thermal ALD of rhodium on the (211) surface of Rh from (methylcyclopentadienyl)(1,3-cyclohexadiene)rhodium, then O2, then H2, doses: 10 Pa for 2 s then 100 Pa for 10 s then 100 Pa for 10 s, with 5 s purges, chd: 1,3-cyclohexadiene by a mean-field microkinetic model on optB88-vdW//rev-vdW-DF2 (worse than guessing on published processes) (remark: this model missed its lab check; every site acts as a step edge in the model; the precursor already loosens a ligand as it lands; the model has no sink for the precursor's carbon, so any that stays limits growth; unlimited, CVD-like growth from an endless supply of gas, with solid C favoured) => net Rh deposition per ALD cycle at 200 °C 470 atoms/nm², net Rh deposition per ALD cycle at 300 °C 150 atoms/nm², net Rh deposition per ALD cycle at 400 °C 120 atoms/nm²